Computed values

We ran DFT-r2SCAN on the (100) surface of FePd6Zn5 (space group C2/m) (13.0 Å film) and found that its surface energy γ is 1.33 J m-2.

When the (001) surface of Pt-Pd-Al compound Pt₈PdAl₂ (space group C2/m) (17.8 Å thin film) is calculated with PET-OMat-S (machine-learned potential), the surface energy γ is 1.78 J m-2.

When the (110) surface of CaBi2O4 (space group C2/m) (13.3 Å film) is calculated with r2SCAN+D3(BJ)-ATM, the surface energy γ is 0.79 J m-2.

We ran DFT (LDA) on the (110) surface of B2 LaTl (11.1 Å thin film) (remark: doubtful: it includes the strain energy of another functional's geometry) and found that its surface energy γ is 0.90 J m-2.

When the (110) surface of Pt-Cu compound Pt₃Cu (space group P4/mmm) (7.7 Å thin film) is calculated with MEAM (force field), the surface energy γ is 2.11 J m-2.

When the (110) surface of Mg-Hf-Au compound Mg₃HfAu₄ (space group P4/mmm) (6.9 Å thin film) is calculated with PET-OMAD-S (machine-learned potential), the surface energy γ is 1.05 J m-2.

When the (010) surface of V₂TiMoO₈ (vanadium titanium molybdenum oxide) (space group Cmm2) (9.9 Å thin film) is calculated with PET-OMat-S (machine-learned potential), the surface energy γ is 0.62 J m-2.

We ran DFT (LDA) on the (110) surface of V-W-Mn compound V₄W₃Mn (space group P4/mmm) (6.4 Å thin film) (remark: doubtful: it includes the strain energy of another functional's geometry) and found that its surface energy γ is 3.62 J m-2.

We ran DFT-r2SCAN on the (101) surface of Ba-Mg compound Ba₄Mg₃ (space group I4/mmm) (4.2 Å thin film) (remark: doubtful: it includes the strain energy of another functional's geometry) and found that its surface energy γ is 0.50 J m-2.

We ran DFT-PBEsol on the (001) surface of MnFe2Co2 (space group Fmmm) (9.9 Å film) and found that its surface energy γ is 2.48 J m-2.

When the (001) surface of BeP₂ (beryllium phosphide) (space group P4₁2₁2) (4.2 Å thin film) is calculated with HSEsol (remark: doubtful: it includes the strain energy of another functional's geometry), the surface energy γ is 0.89 J m-2.

We ran DFT-HSE06 on the (001) surface of Sr-Mg-Ag compound SrMg₂Ag (space group Cmcm) (12.6 Å thin film) (remark: doubtful: it includes the strain energy of another functional's geometry) and found that its surface energy γ is 0.76 J m-2.

We ran DFT-PBEsol on the (110) surface of Ti2MnFe (space group P4/mmm) (4.1 Å film) and found that its surface energy γ is 2.63 J m-2.

When the (010) surface of Cd4HgS4Te (space group Cm) (4.2 Å film) is calculated with DFT-PBEsol, the surface energy γ is 0.29 J m-2.

We ran DFT-r2SCAN on the (010) surface of Sr₂PdGe₂ (strontium palladium germanide) (space group C2/m) (8.8 Å thin film) and found that its surface energy γ is 0.85 J m-2.

When the (100) surface of Bi₂O₂S (space group Pnnm) (3.8 Å thin film) is calculated with DFT (LDA) (remark: doubtful: it includes the strain energy of another functional's geometry), the surface energy γ is 0.53 J m-2.

We ran DFT (LDA) on the (010) surface of HfTiSi2O8 (space group Immm) (9.4 Å film) (remark: doubtful: it includes the strain energy of another functional's geometry) and found that its surface energy γ is 1.31 J m-2.

When the (100) surface of Nb₂Ti₃C₅ (niobium titanium carbide) (space group C2/m) (17.8 Å thin film) is calculated with DFT-r2SCAN, the surface energy γ is 3.85 J m-2.

When the (10-10) surface of Ti₂SnO₆ (titanium tin oxide) (space group P-31m) (13.0 Å thin film) is calculated with r2SCAN+D3(BJ)-ATM, the surface energy γ is 2.03 J m-2.

When the (11-20) surface of V2GaC (space group P63/mmc) (7.3 Å film) is calculated with DFT-r2SCAN, the surface energy γ is 2.78 J m-2.

When the (101) surface of BaScSi (space group P4/nmm) (8.0 Å film) is calculated with TM (remark: doubtful: it includes the strain energy of another functional's geometry), the surface energy γ is 1.02 J m-2.

When the (100) surface of TbNi₂B₂C (space group I4/mmm) (3.5 Å thin film) is calculated with DFT-PBEsol, the surface energy γ is 2.37 J m-2.

When the (001) surface of Bi₂SSe₂ (space group Pnma) (11.2 Å thin film) is calculated with DFT-HSE06, the surface energy γ is 0.19 J m-2.

We ran DFT-r2SCAN on the (110) surface of ScZr₄N₅ (scandium zirconium nitride) (space group I4/m) (10.1 Å thin film) and found that its surface energy γ is 2.39 J m-2.

When the (100) surface of V-W-Mo compound V₃W₂Mo₃ (space group Immm) (7.7 Å thin film) is calculated with vdW-DF3-opt2 (remark: doubtful: it includes the strain energy of another functional's geometry), the surface energy γ is 3.64 J m-2.

When the (100) surface of Y4ZnGa3 (space group Imm2) (6.0 Å film) is calculated with DFT-HSE06 (remark: doubtful: it includes the strain energy of another functional's geometry), the surface energy γ is 1.27 J m-2.

When the (311) surface of Au3Cu (space group Pm-3m) (3.6 Å film) is calculated with DFT-PBEsol, the surface energy γ is 1.22 J m-2.

We ran PET-MAD-S 1.6 (machine-learned potential) on the (11-20) surface of Pd-Au-Sn-Bi compound PdAuSnBi (space group P3m1) (4.3 Å thin film) and found that its surface energy γ is 0.58 J m-2.

When the (10-10) surface of Fe-Co-Ni compound Fe₂CoNi₃ (space group P-3m1) (8.5 Å thin film) is calculated with MACE-MPA-0 (machine-learned potential), the surface energy γ is 2.45 J m-2.

We ran r2SCAN+rVV10 on the (11-20) surface of NaCrSe₂ (sodium chromium selenide) (space group R3m) (3.7 Å thin film) (remark: doubtful: it includes the strain energy of another functional's geometry) and found that its surface energy γ is 0.65 J m-2.

When the (10-11) surface of Cu-Al compound Cu₅Al₂ (space group R-3m) (11.5 Å thin film) is calculated with DFT-PBEsol (remark: doubtful: the cells may differ in a second way, such as a distortion that only some of them made, so their differences needn't come from the stated change), the surface energy γ is 1.31 J m-2.

We ran DFT-r2SCAN on the (010) surface of ordered Mg₀.₅Zn₀.₅Se₀.₇₅Te₀.₂₅ (space group Cm) (10.4 Å thin film) and found that its surface energy γ is 0.43 J m-2.